{"formula": "NaPrO₂", "sg": "I4₁/amd, #141", "xc": "DFT (r2SCAN)", "Na phonon band center [cm-1]": 181, "Pr phonon band center [cm-1]": 146, "O phonon band center [cm-1]": 339}
{"formula": "Zn₂SnS₄", "sg": "I-42m, #121", "xc": "DFT (r2SCAN)", "Zn phonon band center [cm-1]": 145, "Sn phonon band center [cm-1]": 147, "S phonon band center [cm-1]": 256}
{"formula": "CuMg₂InSe₄", "sg": "Cm, #8", "xc": "r2SCAN+rVV10", "Cu phonon band center [cm-1]": 106, "Mg phonon band center [cm-1]": 254, "In phonon band center [cm-1]": 120, "Se phonon band center [cm-1]": 143}
{"formula": "Sr2BiAlS5", "sg": "Cmc21", "xc": "DFT (r2SCAN)", "Sr phonon band center [cm-1]": 106, "Bi phonon band center [cm-1]": 83, "Al phonon band center [cm-1]": 320, "S phonon band center [cm-1]": 215}
{"formula": "Cd₂Sn₂As₃P", "sg": "C2, #5", "xc": "r2SCAN+rVV10", "mean phonon frequency [cm-1]": 157, "Debye temp. (from avg. phonon frequency) [K]": 301, "width of the largest phonon bandgap [cm-1]": 47, "zero-point energy [meV per atom]": 29.2, "specific heat capacity at constant volume c_V (T = 298 K) [J g⁻¹ K⁻¹]": 0.262}
{"formula": "UVSe3", "sg": "Pnma", "xc": "DFT (r2SCAN)", "U phonon band center [cm-1]": 82, "V phonon band center [cm-1]": 188, "Se phonon band center [cm-1]": 146}
{"formula": "HoBi₂O₄I", "sg": "P4/mmm, #123", "xc": "DFT (r2SCAN)", "Ho phonon band center [cm-1]": 123, "Bi phonon band center [cm-1]": 113, "O phonon band center [cm-1]": 385, "I phonon band center [cm-1]": 73}
{"formula": "CaB₂C₆", "sg": "Fmm2, #42", "xc": "DFT (r2SCAN)", "Ca phonon band center [cm-1]": 169, "B phonon band center [cm-1]": 855, "C phonon band center [cm-1]": 833}
{"formula": "AgCoF₃", "sg": "R-3c, #167", "xc": "r2SCAN+U", "Ag phonon band center [cm-1]": 78, "Co phonon band center [cm-1]": 219, "F phonon band center [cm-1]": 253}
{"formula": "CaTi₂SnO₆", "sg": "Amm2, #38", "xc": "DFT (r2SCAN)", "Ca phonon band center [cm-1]": 197, "Ti phonon band center [cm-1]": 342, "Sn phonon band center [cm-1]": 131, "O phonon band center [cm-1]": 410}
{"formula": "BiAlO₃", "sg": "Pcca, #54", "xc": "DFT (r2SCAN)", "Bi phonon band center [cm-1]": 110, "Al phonon band center [cm-1]": 454, "O phonon band center [cm-1]": 431}
{"formula": "K₃I₂Br", "sg": "P-3m1, #164", "xc": "r2SCAN+rVV10", "K phonon band center [cm-1]": 108, "I phonon band center [cm-1]": 58, "Br phonon band center [cm-1]": 72}